Crystal & Space group & System & Functional & a [Å] & Unit cell dimension c [Å] & Mean dopant–neighbour distance over the 4 closest atoms [Å] & Volume change per atom [%] \\
\hline
w-BN & P63mc & C substituting for N, 6.25% C & PBEsol & 2.548 & 4.223 & 1.579 & 0.886 \\